formula; symmetry; theory; result
monoclinic CaMnF₆; C2/m; DFT-HSE06; calculated smallest direct band-gap energy Eg,dir 5.60 eV
cubic TiMnIrGe; F4̄3m; DFT-HSE06; "calculated smallest direct band-gap energy Eg,dir 2.01 eV; calculated Eg (with SOC) 1.23 eV; calculated direct band gap with SOC 2.00 eV"
orthorhombic RbAsBr₄; Cmcm; r2SCAN+rVV10; calculated smallest direct band-gap energy Eg,dir 0.78 eV
tetragonal K₃MnO₄; I4̄2m; DFT-HSE06; calculated smallest direct band-gap energy Eg,dir 3.91 eV
triclinic Ag₂CuAuF₆; P1̄; DFT-HSE06; "calculated smallest direct band-gap energy Eg,dir 2.62 eV; calculated Eg (with SOC) 2.56 eV"
C12H25NO13; P1; r2SCAN+rVV10; calculated smallest direct band-gap energy Eg,dir 5.04 eV
monoclinic AuSb(PO₄)₂; C2/m; DFT-HSE06; "calculated smallest direct band-gap energy Eg,dir 3.04 eV; calculated Eg (with SOC) 2.62 eV; calculated direct band gap with SOC 2.74 eV"
trigonal MgSnTeO₆; P3̄1c; DFT-HSE06; "calculated smallest direct band-gap energy Eg,dir 4.20 eV; calculated Eg (with SOC) 4.11 eV; calculated direct band gap with SOC 4.20 eV"